rutile SnO₂ [P4₂/mnm], W on the Sn site (WSn), charge +1, spin 1/2, about D2h symmetry, nucleus: Sn with 6 O at 2.06 to 2.11 Å, 3.73 Å from the atom with the most spin, mean of 4 alike / r2SCAN on HSE06 geometries (remark: sensitive to the k-mesh; the isotropic part lacks core polarization) / isotropic component of the tin-119 hyperfine tensor: -259 MHz / anisotropic ¹¹⁹Sn hyperfine coupling constant b (A∥ = a + 2b): -5.31 MHz
m-HfO₂, N–Sn complex (NO–SnHf), charge 0, spin 1/2, on the O site with 3 Hf at a mean 2.08 Å, about C1 symmetry, nucleus: Sn with 5 O at 2.03 to 2.15 Å and 1 N at 2.06 Å, part of the defect, 2.06 Å from the atom with the most spin / DD-PBE0 on HSE06 geometries (remark: this charge is never the stable one; the isotropic part lacks core polarization) / isotropic component of the tin-119 hyperfine tensor: 472 MHz / anisotropic ¹¹⁹Sn hyperfine coupling constant b (A∥ = a + 2b): 9.87 MHz